First-principles data

## Al_Si near the interface of the SiO2-capped polar faces of Al0.25Ga0.75N, d = 2.4 Å into a-SiO2 from the metal-polar (0001) Al0.25Ga0.75N interface (#1), 4 O nearest neighbours
HISS results
remark: one site in one model; the same calculation in HSE06 missed its lab check
E_t − E_v (0/-1), Al0.25Ga0.75N: 0.52 eV